Task: estimate the PBEsol result for Cd2MgZn3Te6 (P1) (remark: doubtful).
Answer: static dielectric constant κ 11.0

Q: What does PBEsol give for scheelite-type BaWO4 (I4_1/a)?
A: The static dielectric constant κ is 9.4.
In experiments on BaWO4 (I41/a), the static permittivity is 8.1 (scheelite, ceramic, at microwave frequency).

Task: estimate the r2SCAN result for ZnIn2SnO6 (R3).
Answer: static dielectric constant κ 13.3

Q: What does r²SCAN+D4 give for Cs3TeO3F3 (R3)?
A: The static dielectric constant κ is 8.5.

Q: What does r2SCAN give for Fr2RbH3 (I4/mmm) (-1% biaxial strain in the (100) plane)?
A: The static dielectric constant κ is 10.0.

Q: What does PBEsol give for PbMg2CdZn2Se6 (Cm)?
A: The static dielectric constant κ is 11.9.

Q: What does r2SCAN give for KAl2BiO6 (R3) (at 8 GPa) (remark: doubtful)?
A: The static dielectric constant κ is 12.0.

Q: What does SG4 give for Ca2MgCdO4 (Cmmm)?
A: The static dielectric constant κ is 19.5.

Q: What does r2SCAN give for LiAl2NbO6 (R3)?
A: The static dielectric constant κ is 14.6.

Q: What does PBEsol give for MgCl2 (I-42d)?
A: The static dielectric constant κ is 4.0.

Task: estimate the r2SCAN result for MgBeGe2P4 (I-4) (-3.6% biaxial strain in the (001) plane).
Answer: static dielectric constant κ 11.0

Q: What does r2SCAN give for RbPtO6Cl (P312)?
A: The static dielectric constant κ is 8.3.

Task: estimate the PBEsol result for SrHfN2 (P4/nmm).
Answer: static dielectric constant κ 27.2

Q: What does PBEsol give for zircon-type LuVO4 (I4_1/amd) (at 6 GPa)?
A: The static dielectric constant κ is 11.2.

Task: estimate the PBEsol result for NaAuBaTeSe (P2) (-2.4% uniaxial strain along [010]).
Answer: static dielectric constant κ 12.3

Q: What does r2SCAN give for ZnS (R3m)?
A: The static dielectric constant κ is 8.5.
Measurements on ZnS (cubic, F-43m) find a static permittivity of 8 (298 K).

Q: What does PBEsol give for CdZn5STe2Se3 (Cm) (remark: doubtful)?
A: The static dielectric constant κ is 10.7.

Q: What does r2SCAN give for K2WO4 (I-42m)?
A: The static dielectric constant κ is 3.9.

Task: estimate the PBEsol result for ordered MgSe0.25Te0.75 (R3m) (-1.6% biaxial strain in the (0001) plane).
Answer: static dielectric constant κ 7.8

Task: estimate the LDA result for CsAcS2 (P6_3/mmc).
Answer: static dielectric constant κ 11.6

Task: estimate the r2SCAN result for HfTiSi2S8 (I-4m2) (-2.25% uniaxial strain along [100], other dimensions held).
Answer: static dielectric constant κ 17.2

Task: estimate the PBEsol result for LaGaF6 (R-3) (on the lattice of LaRhF6).
Answer: static dielectric constant κ 7.1

Task: estimate the PBEsol result for Cs3SeO4H (P-43m).
Answer: static dielectric constant κ 7.3

Q: What does r2SCAN give for Ca3BBiO3 (P6_3/mmc)?
A: The static dielectric constant κ is 13.0.